Computed values

| crystal | space group | method | result |
|---|---|---|---|
| Ti4RhCu | Cmmm, No. 65 | r2SCAN | (ρλ)_max (worst transport axis) 22.0 ×10⁻¹⁶ Ω m² |
| ScCo3Ge2 | P6/mmm | r2SCAN | (ρλ)_max (worst transport axis) 23.9 ×10⁻¹⁶ Ω m² |
| Zr3Zn2Al | Cmmm | r2SCAN | (ρλ)_max (worst transport axis) 32.6 ×10⁻¹⁶ Ω m² |
| K3Sb2 | C2/c, No. 15 | r2SCAN+rVV10 | (ρλ)_max (worst transport axis) 63.0 ×10⁻¹⁶ Ω m² |
| La3Au8Ge3 | C2/m, No. 12 | r2SCAN | (ρλ)_max (worst transport axis) 30.8 ×10⁻¹⁶ Ω m² |
| Nb2V4Si3C3 | C2/c, No. 15 | r2SCAN | (ρλ)_max (worst transport axis) 26.2 ×10⁻¹⁶ Ω m² |
| Ba2AgAu2 | P4/mbm, No. 127 | r2SCAN | (ρλ)_max (worst transport axis) 29.9 ×10⁻¹⁶ Ω m² |
| Pd6CuZn | P4/mmm, No. 123 | r2SCAN | (ρλ)_max (worst transport axis) 7.07 ×10⁻¹⁶ Ω m² |
| La2Cu2In | Pbam | r2SCAN | (ρλ)_max (worst transport axis) 30.2 ×10⁻¹⁶ Ω m² |
| Pt5InBi | P4/mmm, No. 123 | r2SCAN | (ρλ)_max (worst transport axis) 26.9 ×10⁻¹⁶ Ω m² |
| MnNi9Sn2 | P4/mmm, No. 123 | r2SCAN | (ρλ)_max (worst transport axis) 18.7 ×10⁻¹⁶ Ω m²; current spin polarization 57 % |
| PdBi | Cmc21 | r2SCAN | (ρλ)_max (worst transport axis) 15.5 ×10⁻¹⁶ Ω m² |
| Ni9InSb2 | P4/mmm, No. 123 | r2SCAN | (ρλ)_max (worst transport axis) 34.8 ×10⁻¹⁶ Ω m² |
| BaSrYCu4O8 | Amm2, No. 38 | r2SCAN | (ρλ)_max (worst transport axis) 522 ×10⁻¹⁶ Ω m² |
| Y4MgRh3O12 | P-1, No. 2 | r2SCAN | (ρλ)_max (worst transport axis) 134 ×10⁻¹⁶ Ω m²; current spin polarization -99 % |
| Ru3Ir | P63/mmc | r2SCAN | (ρλ)_max (worst transport axis) 5.68 ×10⁻¹⁶ Ω m² |
| ScMg2Pt9 | P4/mmm, No. 123 | r2SCAN | (ρλ)_max (worst transport axis) 11.8 ×10⁻¹⁶ Ω m² |
| Ba2Ga4AlGe3 | P-4m2, No. 115 | r2SCAN | (ρλ)_max (worst transport axis) 114 ×10⁻¹⁶ Ω m² |
| Ni5AuAl4 | P4/mmm | r2SCAN | (ρλ)_max (worst transport axis) 10.0 ×10⁻¹⁶ Ω m² |
| V12ZnAl3 | Pmmm, No. 47 | r2SCAN | (ρλ)_max (worst transport axis) 16.0 ×10⁻¹⁶ Ω m²; current spin polarization -17 % |
| Ba2Pt6GaAs | R-3m, No. 166 | r2SCAN | (ρλ)_max (worst transport axis) 119 ×10⁻¹⁶ Ω m² |
| Y6AgS4 | Cmcm, No. 63 | r2SCAN | (ρλ)_max (worst transport axis) 40.9 ×10⁻¹⁶ Ω m² |
| W3MoAl | C2/m, No. 12 | r2SCAN | (ρλ)_max (worst transport axis) 17.7 ×10⁻¹⁶ Ω m² |
| RhPd3Sb2 | Ibam, No. 72 | r2SCAN | (ρλ)_max (worst transport axis) 35.1 ×10⁻¹⁶ Ω m² |